Computed values

compound & case & functional & remark & result \\
\hline
gaseous CoF2 & - & ωB97M-V//PBE0-D3(BJ) & - & spin multiplicity of the ground state 4 \\
gaseous CoF2(NH2)⁺ & cation of: amidodifluorocobalt & ωB97M-V//ωB97X-D3(BJ) & a ground state's spin is unsure & ground-state multiplicity 6 \\
gaseous Pd(OAc)⁺ & cation of: (acetato)palladium & ωB97M-V//ωB97X-D3(BJ) & - & ground-state multiplicity 1 \\
gaseous V(OH)2⁻ & anion of: dihydroxovanadium & ωB97M-V//ωB97X-D3(BJ) & a ground state's spin is unsure; spin-contaminated & ground-state multiplicity 3 \\
gaseous Nb(SH)⁺ & cation of: (sulfanyl)niobium & ωB97M-V//ωB97X-D3(BJ) & - & ground-state multiplicity 4 \\
gaseous WO2Br⁻ & anion of: bromodioxotungsten & ωB97M-V//ωB97X-D3(BJ) & - & ground-state multiplicity 1 \\
gaseous P(OEt)⁻ & anion of: ethoxophosphorus & ωB97M-V//ωB97X-D3(BJ) & - & ground-state multiplicity 2 \\
gaseous OsI2⁻ & anion of: osmium diiodide & ωB97M-V//ωB97X-D3(BJ) & - & ground-state multiplicity 4 \\
gaseous Ga(O2CH) & name: (formato)gallium & ωB97M-V//ωB97X-D3(BJ) & - & ground-state multiplicity 1 \\
gaseous TiCp(OH)2⁺ & cation of: (cyclopentadienyl)dihydroxotitanium & ωB97M-V//ωB97X-D3(BJ) & - & ground-state multiplicity 1 \\
gaseous HfH2Cl⁺ & cation of: chlorodihydridohafnium & ωB97M-V//ωB97X-D3(BJ) & - & ground-state multiplicity 1 \\
gaseous Ir(cyclo[C(CHCH3)CHCHCHCH])(cod) & cod: 1,5-cyclooctadiene & ωB97M-V//ωB97X-D3(BJ) & - & ground-state multiplicity 2 \\